First-principles data

the reaction Ru(EtCp)(dmpd)* → Ru(EtCp)* + dmpd* on Ru(0001) precovered with 7.5 NH per nm² (1.59 nm² cell, dmpd: 2,4-dimethylpentadienyl) was studied in RPBE//rev-vdW-DF2 (remark: the layer has a lower arrangement that the search missed; DFT didn't follow the whole path), where its energy of the transition state relative to the gas-phase reactant equals 3.44 eV.